{"compound": "Bi2O2(C4O4)", "space_group": "C2/m", "method": "r²SCAN+rVV10", "E_hull [meV atom⁻¹]": 274, "cohesion energy [eV/atom]": 5.32, "density [g/cm3]": 5.74, "formation enthalpy with spin-orbit coupling [eV/atom]": -0.831}